First-principles data

Compound & Symmetry & System & Method & Remark & Result & measured \\
\hline
C6H6Se4 & P21 & at 1 GPa & HSE06+D3 & - & calculated smallest direct gap 1.646 eV & - \\
Pb₄GeSe₄Te & #160 & - & DFT (PBEsol) & - & calculated smallest direct gap 0.248 eV & - \\
C₉H₅N & #2 & P = 1.5 GPa & DSH & doubtful: the k-mesh, or the interpolation on it, may be too coarse & calculated smallest direct gap 4.708 eV & - \\
Al₈As₃Sb₅ & #160 & R3m ordered phase, 38% dissimilar pairs & HSE06 hybrid DFT & - & calculated smallest direct gap 1.115 eV; energy relative to the R3m order with 25% unlike pairs 1.041 meV/atom & - \\
C₁₀H₃₄N₄Na₂O₂₂P₄ & #2 & - & DD-r²SCANH & - & calculated smallest direct gap 7.756 eV & - \\
AgBGeSe₄ & #82 & - & PBEsol+D3(BJ) & - & calculated smallest direct gap 1.530 eV & - \\
Cd₃Pb₂S₄Se & #160 & - & DFT (PBEsol) & - & calculated smallest direct gap 0.850 eV & - \\
BiAs₃Se₆ & #11 & - & GW (G₀W₀@r²SCAN) & - & calculated smallest direct gap 1.193 eV & - \\
Mg2SiO4 & C2/m & - & DFT-LDA & - & calculated smallest direct gap 4.438 eV & Mg2SiO4 (forsterite, Pnma): band gap = 8.7 eV (300 K, normal-incidence specular reflectance) \\
Mg₂Sr₃P₄ & #12 & with the lattice vectors of Sr₃Mg₂As₄ & r2SCAN meta-GGA & doubtful: the gap is so narrow that the bands may be crossed or inverted & calculated smallest direct gap 0.153 eV & - \\
Sc₂CaO₄ & #62 & sheared by +3.6% between the [100] and [010] axes & r2SCAN meta-GGA & - & calculated smallest direct gap 4.017 eV & - \\
CuAg₃Se₂ & #155 & -1% biaxial strain parallel to (11-20) & HSE06 hybrid DFT & - & calculated smallest direct gap 0.773 eV; energy relative to the unstrained cell 1.171 meV/atom; mean in-plane stress, positive in tension -0.870 GPa & - \\
V₂RbCsN₄ & #216 & -2.4% biaxial strain parallel to (001) & HSE12 & - & calculated smallest direct gap 1.522 eV & - \\
21H-SiC & P3m1 & +1.5% biaxial strain in the (0001) plane & DD-RSH-CAM & - & calculated smallest direct gap 3.955 eV & unstrained SiC (cubic, F-43m): smallest direct gap = 6.0 eV (300 K) \\
BAsH₅Br & #36 & - & HSE06+D3 & - & calculated smallest direct gap 6.062 eV; median energy of the optical transitions 9.996 eV & - \\
La₂Si₂O₇ & #12 & P = 10 GPa & GW (G₀W₀@HSE06) & - & calculated smallest direct gap 7.297 eV; median energy of the optical transitions 13.45 eV & - \\
Cd3Pb2Se3TeS & Cm & - & HSE06 hybrid DFT & - & calculated smallest direct gap 2.121 eV & - \\
BiTaLi₆O₈ & #42 & under uniaxial strain of -1% in the [010] direction & M06-HF & - & calculated smallest direct gap 10.26 eV & - \\
C₆H₆N₄O₂ & #2 & +3% equibiaxial strain in (001), other strain components zero & rVV10 & - & calculated smallest direct gap 2.473 eV & - \\
Hg₂CdMgTe₄ & #25 & - & HSE06 hybrid DFT & - & calculated smallest direct gap 1.022 eV & - \\
SrRbSb & #194 & - & HSE12 & - & calculated smallest direct gap 1.343 eV; hole mass (harmonic mean over directions) 0.182 m_e & - \\
Kr & #229 & P = 1 GPa & r²SCAN+D3(BJ) & - & calculated smallest direct gap 8.128 eV & Kr (solid, Fm-3m) at ambient pressure: band gap = 11.7 eV \\
Ba₃SiSe & #74 & - & vdW-DF-C09 & - & calculated smallest direct gap 0.285 eV & - \\
GaIn₅Se₆ & #8 & +1% biaxial strain parallel to (001) & HSE06+D3 & - & calculated smallest direct gap 1.058 eV; energy relative to the unstrained cell 1.548 meV/atom; mean in-plane stress, positive in tension 0.844 GPa & - \\
SrBa₂Cl₆ & #189 & - & DD-RSH-CAM & - & calculated smallest direct gap 7.152 eV & - \\
anti-ReO3 Cu₃N & - & -1.6% biaxial strain parallel to (110) & LC-ωPBE & - & calculated smallest direct gap 5.425 eV & Cu3N (Pm-3m): smallest direct gap = 2.21 eV (film, deposited in pure N2 at 3.5 Pa, Tauc plot) \\
HgSnS₂ & #156 & P = 2 GPa & HSE06@PBE & - & calculated smallest direct gap 1.552 eV & - \\
InAlZnO4 & R3m & on the lattice of InGaZnO4 & B3LYP & - & calculated smallest direct gap 3.781 eV & - \\
HSF & #19 & - & HSE06+D3 & - & calculated smallest direct gap 3.695 eV & - \\
Sn₃Hf₂S₄Se₆ & #156 & -1.5% biaxial strain parallel to (0001) & r²SCAN+D3(BJ) & - & calculated smallest direct gap 1.286 eV & - \\
SbGa₃Se₆ & #11 & with the lattice vectors of SbAs₃Se₆ & HSE06+D3(BJ) & - & calculated smallest direct gap 1.445 eV & - \\
Nb₂FeS₆ & #8 & - & HSE06+D3 & - & calculated smallest direct gap 1.880 eV & - \\